Calculated properties

When Cu(CF3C(O)CC(CF3)O)(hfac) adsorbed on Al/Cu-terminated η2-CuAl(001) (axes b < c < a) (hfac: hexafluoroacetylacetonate) is calculated with rev-vdW-DF2 (remark: some starts fell apart, so it may be short-lived), the net adsorbate charge (Bader partitioning of the electron density) is -3.76 e, the ΔΦ (after minus before adsorption) at one adsorbate per 1.48 nm² is 1.30 eV and the ω_max of the adsorbate (harmonic) is 3100 cm-1. When 1,3-CHD* on Mo(110) precovered with 3.6 N(CH₃)₂ nm⁻² (1.12 nm² cell, chd: 1,3-cyclohexadiene) is calculated with rev-vdW-DF2 (remark: the layer rearranges into a higher form than its reference, and a lower one may exist), the smallest bond length between C of the adsorbate and Mo of the surface is 2.22 Å, the smallest bond length between H of the adsorbate and Mo of the surface is 2.08 Å, the d_max(C-C) within the adsorbate is 1.52 Å and the intramolecular C–H bond length of the adsorbed species is 1.14 Å. We ran HSE06-D3(BJ)//r2SCAN+rVV10 on the reaction O-H* + Si2Cl6 + NH3 → O-Si(SiCl3)Cl2* + NH3·HCl (first ligand exchange; SiCl3 = trichlorosilyl) on α-cristobalite SiO2(101) with 4.9 single silanols per nm² (1.63 nm² cell) and found that its theoretical thin-slab band gap including surface states before the reaction is 7.75 eV, its E_HOMO (slab, vs. vacuum, before reaction) is -9.20 eV and its energy of the slab's lowest unoccupied state relative to the vacuum level before reaction is -1.44 eV. When the etch step (*Si)(*SiF)SiF2 + HCl(g) → (*Si)SiClF2 + *SiHF (HCl breaking the Si-Si chain bond; once the site has reacted with 1 F2) on Si(110), with one F on each top Si atom (1.25 nm² cell) is calculated with HSE06-D3(BJ)//r2SCAN+rVV10 with a ωB97M-V cluster correction (remark: r2SCAN+rVV10 missed its lab check on barriers), the E_act (adsorbed reactants → TS) is 1.93 eV, the ΔE_TS vs. isolated reactants is 1.68 eV, the E_a (reverse) is 2.16 eV and the overall activation barrier ΔE‡ (largest uphill difference between any state and a subsequent one) is 1.93 eV. We ran r2SCAN with a full core hole on an O atom (neighbours Ga at 1.81 Å (which has 4 O), Ga at 1.87 Å (4 O), Ga at 1.92 Å (5 O)) in amorphous Ga-Zn-O with Ga:Zn = 2:1 (sample 7, generated by quenching, no defect introduced, smeared by 1 eV, energy axis anchored to the peak position measured for ZnO) (remark: not checked against measurements; a learned potential made the glass) and found that its O K-edge σ_abs at peak 1 of 4 is 1.03 Mb, its absolute height of the 2nd of 4 peaks in the oxygen K-edge absorption spectrum is 0.87 Mb, its maximum cross-section of the 3rd of 4 peaks in the O K-edge absorption spectrum is 0.62 Mb and its O K-edge absorption cross section at the 4th of 4 peaks is 0.61 Mb. We ran DFT (r2SCAN) on a metal with a share of the trapped electrons at interstitial H (charge -1; with two electrons trapped on metals) in amorphous InGaZnO₄ with a low mass density of 4.75 g cm⁻³ (remark: such values missed their lab check, which had only other elements; a learned potential made the glass; some sites may ionize in a larger cell; some sites include a lasting rearrangement of the glass; most sites are probably less stable than at charge +1) and found that its ¹¹⁵In NMR quadrupolar coupling magnitude abs(C_Q), averaged over 33 In sites is 312 MHz, its magnitude of the ¹¹⁵In NQCC C_Q, lowest of 33 In-occupied sites is 145 MHz, its max abs(C_Q) for ¹¹⁵In over 33 sites where that atom is In is 485 MHz, its 1σ dispersion in the magnitude of C_Q (e²qQ/h) for ¹¹⁵In over 33 indium sites is 86 MHz and its mean magnitude of the ¹¹⁵In quadrupolar coupling constant C_Q over the 18 sites coordinated by 3 O is 316 MHz. We ran hybrid DFT (HSE06) on a carbon vacancy close to the interface between a SiO₂ overlayer and 4H-SiC(112̄0) (0.7 Å into the 4H-SiC from interface 1, at a site bonded to 4 Si, Fermi level at the VBM of 4H-SiC, against graphite) (remark: one site in one model; includes a wider rearrangement of the stack; not converged with the cell's size; not checked against measurements) and found that its ΔH_f (q = +2) is -0.13 eV. When the reaction B(C2H5)3(g) + NH2* → NH(B(C2H5)2)* + C2H6(g) (exchange with a surface group; the two bonds swap partners) at a surface Al atom on AlN(0001) that is otherwise H-covered (H on three top atoms in four, a neighbouring Al bears H, 1.00 nm² cell) is calculated with r2SCAN+rVV10 (remark: the surface rearranged as it relaxed), the ΔZPE‡ relative to the adsorbed pre-reaction complex is -0.14 eV, the ZPE(TS) − ZPE(separated reactants) is -0.12 eV and the ΔE_ZPE of reaction, separated products minus separated reactants is -0.06 eV.